Computed values

With r2SCAN+rVV10, we obtain for WCoCuAl (110) [P4mm] (d_slab = 5.9 Å) a DOS near EF (about ±0.2 eV) of 0.607 states/eV per atom, a spin polarisation in the vicinity of the Fermi level of -25.53 % and a maximum spin magnetic moment on a single atom of 1.430 μB.

Calculations on Ta2W2CN3 (100) [Imm2] (d_slab = 7.3 Å) with PBEsol yield a DOS near EF (about ±0.2 eV) of 0.458 states/eV per atom.

Calculations on niobium [Im-3m] with r²SCAN yield a DOS near EF (about ±0.2 eV) of 1.462 states/eV per atom and a Fermi velocity averaged over the Fermi surface of 5.814 10⁵ m/s.

Calculations on lanthanum dodecaboride (001) [Fm-3m] (d_slab = 7.6 Å) with r²SCAN yield a DOS near EF (about ±0.2 eV) of 0.395 states/eV per atom.

Calculations on ordered PtGe0.5Si0.5 (010) [P2_1/m] (d_slab = 3.7 Å) with LDA yield a DOS near EF (about ±0.2 eV) of 0.629 states/eV per atom.

Calculations on the (0001) surface of HgSn3 [P63/mmc] (11.0 Å film) with PBE (remark: doubtful) yield a DOS near EF (about ±0.2 eV) of 0.452 states/eV per atom.

Calculations on CoNiGeSi [P2_1/m] with PW91 yield a DOS near EF (about ±0.2 eV) of 0.417 states/eV per atom.

Calculations on HfNbC2 (110) [P4/mmm] (d_slab = 6.8 Å) with r²SCAN yield a DOS near EF (about ±0.2 eV) of 0.246 states/eV per atom.